DFT results

Compound; Space group; System; Functional; Remark; Common logarithm of the diffusion constant in m² s⁻¹ at 100 °C; Common logarithm of the diffusion constant in m² s⁻¹ at 400 °C; Common logarithm of the diffusion constant in m² s⁻¹ at 800 °C; Diffusion activation energy Q (from the slope of the Arrhenius plot at 400 °C) [eV]; log10 of the diffusion pre-exponential factor D_0 (m²/s) at 400 °C
AlV2C; P6_3/mmc, no. 194; interstitial boron diffusion, fast-diffusion direction, parallel to the (001) plane; RPBE + harmonic transition-state theory on rescaled r²SCAN geometries and vibrations; "not checked against measurements; most of the impurity would be trapped at vacancies, so a measured diffusivity would be lower"; -16.2; -12.0; -10.1; 0.70; -6.8